[r2SCAN + dilute-defect thermodynamics] CaSi₂ (calcium disilicide) in R3̄m, no. 166, 0.2 at.% Si-rich (remark: this method missed its lab check on diffusion in compounds; a lower path may exist): effective activation energy at 300 °C of diffusion by the Ca antisite-vacancy pair, formation plus migration (in the basal plane) = 7.46 eV, effective activation energy at 300 °C of diffusion by the Si antisite-vacancy pair, formation plus migration (in the basal plane) = 1.09 eV